DFT results

Q: What does PBEsol give for cubic TiSiO₄ in #216?
A: The conduction-band effective mass is 3.51 m_0.

Q: What does LDA (VWN) give for tetragonal ZnCa₂N₂ in #139?
A: The conduction-band effective mass is 1.25 m_0.

Task: estimate the r2SCAN result for RbCdBr3 in P63mc.
Answer: conduction-band effective mass 0.34 m_0

Task: estimate the mBJ result for GeSi2O6 in C2.
Answer: conduction-band effective mass 0.64 m_0

Task: estimate the r2SCAN+rVV10 result for tetragonal Pb₄BeSSe₄ in #107.
Answer: conduction-band effective mass 0.34 m_0

Task: estimate the LAK result for rhombohedral TiSc₂SrO₆ in #155.
Answer: conduction-band effective mass 1.21 m_0

Task: estimate the PBE result for 3C-SiC in F-43m.
Answer: conduction-band effective mass 0.29 m_0
Measurements on SiC (F-43m) find an electron mass of 0.31 m_e (zincblende).

Task: estimate the WC result for cubic PbTlBr₃ in #221 (remark: doubtful).
Answer: conduction-band effective mass 0.18 m_0

Q: What does PBEsol give for monoclinic Zn₂Na₂O₃ in #14 (biaxially strained by -1.2% in the (100) plane)?
A: The conduction-band effective mass is 0.23 m_0.

Task: estimate the MS2 result for rhombohedral TaPb₂LuO₆ in #146.
Answer: conduction-band effective mass 1.01 m_0

Task: estimate the LDA+U result for tetragonal Ti₂CaSrO₆ in #123 (in the SrCaZr₂O₆ lattice).
Answer: conduction-band effective mass 0.74 m_0

Q: What does PBE give for monoclinic Au₃RbS₂ in #12 ([010] axis strained uniaxially by -0.75%)?
A: The conduction-band effective mass is 0.38 m_0.